First-principles data

Task: estimate the PBE result for Cd (elemental cadmium) [R-3m, #166].
Answer: crystal density 7.896 g/cc, avg. NN distance rNN 3.032 Å, cell length c 3.476 Å and average Cd-site bond length (6 nearest neighbors) 3.032 Å
In experiments on Cd (hcp, P63/mmc), the density is 8.64 g/cm³ (293 K).

Task: estimate the PBE+D3(BJ) result for CuScO2 [P4/mmm].
Answer: crystal density 5.601 g/cc, avg. NN distance rNN 2.037 Å, a-axis lattice constant 3.842 Å, cell length c 2.821 Å and average Sc-site bond length (4 nearest neighbors) 2.383 Å

Task: estimate the PBEsol result for MnLiSrAs2 [I-4m2, #119].
Answer: crystal density 5.064 g/cc, avg. NN distance rNN 2.643 Å, a-axis lattice constant 4.160 Å, cell length c 11.34 Å and average Li-site bond length (4 nearest neighbors) 2.479 Å

Task: estimate the r2SCAN+D3(BJ) result for ReWS2Se2 [P-6m2, #187].
Answer: crystal density 8.408 g/cc, avg. NN distance rNN 2.457 Å, a-axis lattice constant 3.293 Å, cell length c 12.45 Å and average W-site bond length (6 nearest neighbors) 2.529 Å

Task: estimate the PBEsol result for ScGaO3 [Cm].
Answer: crystal density 4.614 g/cc, avg. NN distance rNN 1.922 Å, a-axis lattice constant 12.66 Å, lattice constant b 3.168 Å, cell length c 6.037 Å and conventional unit cell angle β 104.8 degrees

Q: What does PBEsol give for NbScSi2 [Amm2, #38]?
A: The crystal density is 4.950 g/cc, the avg. NN distance rNN is 2.642 Å, the a-axis lattice constant is 7.696 Å, the lattice constant b is 3.686 Å, the cell length c is 4.589 Å and the average Si-site bond length (12 nearest neighbors) is 2.869 Å.

Task: estimate the PBE result for cubic perovskite NbSrO3.
Answer: crystal density 5.665 g/cc, avg. NN distance rNN 2.199 Å, a-axis lattice constant 4.061 Å and average Nb-site bond length (6 nearest neighbors) 2.031 Å
As measured, it has a = 4.023 Å (cubic perovskite).

Task: estimate the PBEsol result for Zr2NbN3 [P-3m1, #164].
Answer: crystal density 7.749 g/cc, avg. NN distance rNN 2.237 Å, a-axis lattice constant 3.183 Å, cell length c 7.750 Å and average Nb-site bond length (6 nearest neighbors) 2.216 Å